compound, symmetry, case, functional, remark, isotropic ⁸⁷Sr hyperfine coupling a [MHz], axial ⁸⁷Sr hyperfine coupling b (A∥ = a + 2b) [MHz]
HfO2, Pca21, "Sr on Hf's site next to Ta on Hf's site, charge -2, spin 1/2, about C1 symmetry, nucleus: Sr with 8 O at 2.27 to 3.05 Å, part of the defect, 3.7 Å from the atom with the most spin", DD-PBE0 on HSE06 geometries, the electron may be partly the host's own; the isotropic part lacks core polarization, -0.11, -0.09
monoclinic ZrO2, -, "N_O–Sr_Zr pair, charge +2, spin 1/2, on the O site with 3 Zr at a mean 2.09 Å, about C1 symmetry, nucleus: Sr with 7 O at 2.28 to 3.05 Å, part of the defect, 3.39 Å from the atom with the most spin", PBEsol on HSE06 geometries, the isotropic part lacks core polarization, -0.66, -0.18